Calculated properties

| formula | symmetry | case | method | remark | calculated smallest direct gap [eV] |
|---|---|---|---|---|---|
| arsenic trifluoride | P6<sub>3</sub>, #173 | P = 4 GPa | rev-vdW-DF2 | - | 5.340 |
| cubic ScPb<sub>2</sub>TaO<sub>6</sub> | Fm-3m, #225 | P = 12 GPa | MVS | - | 2.995 |
| SbAs<sub>5</sub>S<sub>3</sub>Se<sub>6</sub> | Cm, #8 | - | LMBJ | - | 0.930 |
| HfTiS<sub>3</sub>Se | Cm, #8 | +5.4% shear, axes [001] and [010] | r²SCANh | - | 0.949 |
| Ca<sub>4</sub>GeTeSe<sub>4</sub> | I4/m, #87 | - | N12 | - | 1.376 |
| PbAl2ZrO6 | R32 | - | PBE0-1/3 | - | 5.438 |
| RuC4O4 | Ibam | - | LDA | - | 2.234 |
| AuInO2 | P63/mmc | on the lattice of AuBiO2 | HSE06 | doubtful | 1.466 |